{"compound": "AlInPAs", "space_group": "Pmm2", "method": "HSE", "calculated lowest direct band-gap energy E_dir [eV]": 1.883}
{"compound": "K2SbBr5", "space_group": "C2", "method": "r²SCAN", "calculated lowest direct band-gap energy E_dir [eV]": 2.104}
{"compound": "KZnSb", "space_group": "P63/mmc", "system": "(11-20) surface, 4.5 Å film", "method": "HSE", "calculated lowest direct band-gap energy E_dir [eV]": 1.946}
{"compound": "Y3As2Bi", "space_group": "P-3m1", "system": "(10-10) facet, t_film = 7.2 Å", "method": "WC", "calculated lowest direct band-gap energy E_dir [eV]": 0.263}
{"compound": "In2TeSe", "space_group": "P-3m1", "system": "sheet, 1 layer", "method": "evGW0@r2SCAN", "calculated lowest direct band-gap energy E_dir [eV]": 2.676}
{"compound": "GaSe2", "space_group": "P-1", "method": "HSE06+D3", "calculated lowest direct band-gap energy E_dir [eV]": 1.369}
{"compound": "Hg2ZnTe3", "space_group": "P3m1", "system": "(11-20) surface, 4.5 Å film", "method": "GGA-PBEsol", "calculated lowest direct band-gap energy E_dir [eV]": 1.577}
{"compound": "HfAg2Cl6", "space_group": "P-31m", "method": "HSE06+D3", "calculated lowest direct band-gap energy E_dir [eV]": 4.189}
{"compound": "CaS2O6", "space_group": "R3", "method": "HSE06+D3", "calculated lowest direct band-gap energy E_dir [eV]": 7.615}
{"compound": "Zn3STe2", "space_group": "Imm2", "method": "HSE", "calculated lowest direct band-gap energy E_dir [eV]": 1.977}
{"compound": "Mg2Si3O8", "space_group": "C2/m", "system": "(110) surface, 4.7 Å film", "method": "HISS", "calculated lowest direct band-gap energy E_dir [eV]": 7.203}
{"compound": "Sc2YN3", "space_group": "P21/m", "method": "HISS", "calculated lowest direct band-gap energy E_dir [eV]": 1.518, "directional harmonic mean hole mass ⟨1/mh*⟩⁻¹ [m₀]": 0.359}
{"compound": "Al5P2Sb3", "space_group": "I-4m2", "system": "(100) surface, 4.2 Å film", "method": "HSE12s", "calculated lowest direct band-gap energy E_dir [eV]": 1.769}
{"compound": "HgCd3MgTe5", "space_group": "Cm", "system": "(0 1 0) facet, t_film = 6.9 Å", "method": "HSE", "calculated lowest direct band-gap energy E_dir [eV]": 2.234}
{"compound": "LaRb3Cl6", "space_group": "C2/m", "system": "(0 1 0) facet, t_film = 8.0 Å", "method": "HSE", "calculated lowest direct band-gap energy E_dir [eV]": 6.015}
{"compound": "GaInAs2", "system": "(110)-oriented slab, t ≈ 8 Å, outermost As atoms replaced with Sb", "method": "HSE", "calculated lowest direct band-gap energy E_dir [eV]": 1.431}
{"compound": "Pb3S2I2", "system": "(110)-oriented slab, around 12 Å in thickness, indices relative to the ordered structure's axes, outermost Pb exchanged for Ge", "method": "r²SCAN", "calculated lowest direct band-gap energy E_dir [eV]": 2.266}
{"compound": "ScKSeTe", "space_group": "R3m", "system": "(11-20) facet, t_film = 6.1 Å", "method": "HSE03", "calculated lowest direct band-gap energy E_dir [eV]": 1.699}
{"compound": "AsP3", "space_group": "Cm", "system": "2D sheet, 3-layer", "method": "HSE06+D3(BJ)", "calculated lowest direct band-gap energy E_dir [eV]": 1.214}
{"compound": "BaMoO4", "space_group": "P21/m", "method": "GGA-PBEsol", "calculated lowest direct band-gap energy E_dir [eV]": 4.093, "expt.": "BaMoO4 (scheelite, I41/a): optical gap 4.3 eV (powder, solid-state synthesis at 900 C, crystallite size 154 nm, UV-Vis absorption)"}
{"compound": "SrCaHgP2", "space_group": "Cmc21", "system": "(010) surface, 8.3 Å film", "method": "HSE", "calculated lowest direct band-gap energy E_dir [eV]": 1.024}
{"compound": "Al2B4N5P", "space_group": "R3", "system": "2D sheet, 1 ML", "method": "DFT-LDA", "calculated lowest direct band-gap energy E_dir [eV]": 1.681}
{"compound": "PbMg2S3", "system": "(11-20)-oriented slab, thickness t ≈ 8 Å (ordered-cell indices)", "method": "HSE", "calculated lowest direct band-gap energy E_dir [eV]": 2.277}
{"compound": "AlSiO3", "system": "(10-10)-oriented slab, around 8 Å in thickness, indices relative to the ordered structure's axes, outermost O exchanged for Te", "method": "HSE", "calculated lowest direct band-gap energy E_dir [eV]": 1.799}
{"compound": "bismuth indate", "space_group": "R3c", "method": "GGA-PBEsol", "calculated lowest direct band-gap energy E_dir [eV]": 3.206}
{"compound": "In2Bi2Sb2Te9", "space_group": "C2/m", "method": "HSE12s", "calculated lowest direct band-gap energy E_dir [eV]": 0.596}
{"compound": "CaMgP2Se6", "space_group": "R3", "system": "sheet, 1 layer", "method": "HSE06+D3", "calculated lowest direct band-gap energy E_dir [eV]": 3.176}
{"compound": "GaBiO3", "space_group": "R-3", "system": "(11-20) facet, t_film = 5.2 Å", "method": "HSE", "calculated lowest direct band-gap energy E_dir [eV]": 4.784}
{"compound": "Zn3SeTe2", "space_group": "Cc", "system": "(0 1 0) facet, t_film = 12.6 Å", "method": "HISS+SOC", "calculated lowest direct band-gap energy E_dir [eV]": 2.610}
{"compound": "Hg2NaRbBr6", "space_group": "R-3", "system": "(11-20) facet, t_film = 10.7 Å", "method": "DFT-LDA", "calculated lowest direct band-gap energy E_dir [eV]": 2.478}
{"compound": "strontium peroxide", "system": "(100)-oriented slab, t ≈ 10 Å, outermost O atoms replaced with S", "method": "HSE", "calculated lowest direct band-gap energy E_dir [eV]": 3.249}
{"compound": "Sc2Te3", "space_group": "Fddd", "method": "HISS", "calculated lowest direct band-gap energy E_dir [eV]": 0.992}